At the r²SCAN level, BiTeSe (#12) shows a ρ of 6.68 g/cm³, a formation energy with respect to competing phases of 42 meV per atom and an atomisation energy per atom of 2.64 eV atom⁻¹.
At the r²SCAN level, Pd6CdZn3 (P21/m) shows a ρ of 10.67 g/cm³, a formation energy with respect to competing phases of 10 meV per atom, an atomisation energy per atom of 3.51 eV atom⁻¹ and a total DOS at the Fermi energy of 0.25 per eV per atom.
At the r²SCAN level, TiIr4 (#12) (NM calculation) shows a ρ of 18.85 g/cm³, an atomisation energy per atom of 7.11 eV atom⁻¹ and a total DOS at the Fermi energy of 0.817 per eV per atom.
According to r2SCAN+U, monoclinic double perovskite Lu2NiMnO6 has a ρ of 8.83 g/cm³ and a formation energy with respect to competing phases of -13 meV per atom.
At the r2SCAN+rVV10 level, Cu2MgSiTe3Se (#8) shows a ρ of 5.15 g/cm³, a formation energy with respect to competing phases of 69 meV per atom and an atomisation energy per atom of 3.52 eV atom⁻¹.
According to r2SCANh, Ba3In4Bi4 (C2/m) has a ρ of 6.63 g/cm³ and a formation energy with respect to competing phases of 36 meV per atom.
According to r²SCAN, distrontium copper trioxide (Sr2CuO3) (#71) has a ρ of 5.48 g/cm³, a formation energy with respect to competing phases of -32 meV per atom and an atomisation energy per atom of 4.99 eV atom⁻¹.
According to r²SCAN, MnFeGe (#156) has a ρ of 7.59 g/cm³, a formation energy with respect to competing phases of 114 meV per atom, an atomisation energy per atom of 3.97 eV atom⁻¹ and a total DOS at the Fermi energy of 0.43 per eV per atom.
According to r²SCAN, Hf18Cu24Si12B (#38) (NM calculation) has a ρ of 10.35 g/cm³, an atomisation energy per atom of 5.41 eV atom⁻¹ and a total DOS at the Fermi energy of 0.345 per eV per atom.
According to r2SCAN+rVV10, CuNb2S4 (#156) has a ρ of 5.05 g/cm³, a formation energy with respect to competing phases of 33 meV per atom, an atomisation energy per atom of 5.39 eV atom⁻¹ and a total DOS at the Fermi energy of 0.36 per eV per atom.
At the r2SCAN+rVV10 level, silver bismuth sulphide (AgBiS2) (#62) shows a ρ of 6.44 g/cm³, a formation energy with respect to competing phases of 38 meV per atom and an atomisation energy per atom of 3.26 eV atom⁻¹. When AgBiS2 (matildite, P-3m1) is measured, the density is 6.9 g/cm³.
At the r²SCAN level, Y2Ni (#12) shows a ρ of 5.34 g/cm³, a formation energy with respect to competing phases of 6 meV per atom, an atomisation energy per atom of 4.55 eV atom⁻¹ and a total DOS at the Fermi energy of 0.85 per eV per atom.
At the r²SCAN level, MnCo7 (Fm-3m) shows a ρ of 8.70 g/cm³, a formation energy with respect to competing phases of 58 meV per atom, an atomisation energy per atom of 4.54 eV atom⁻¹ and a total DOS at the Fermi energy of 0.69 per eV per atom.
According to r²SCAN, Mg3CdSe4 (P-43m) has a ρ of 3.87 g/cm³, a formation energy with respect to competing phases of 5 meV per atom and an atomisation energy per atom of 3.33 eV atom⁻¹.
At the r²SCAN level, DyIr2Si2 (#139) shows a ρ of 12.28 g/cm³, a formation energy with respect to competing phases of -99 meV per atom and a total DOS at the Fermi energy of 0.36 per eV per atom.
According to r2SCAN+rVV10, Mg2CdZnSe4 (#121) has a ρ of 4.39 g/cm³, a formation energy with respect to competing phases of 20 meV per atom and an atomisation energy per atom of 3.29 eV atom⁻¹.